Calculated properties

- vanadium diphosphide in #12: DFT-r2SCAN incompressibility 160 GPa
- Mg2HgTe2Se(110) surface in #36: r2SCAN+rVV10 VBM depth below vacuum 6.0 eV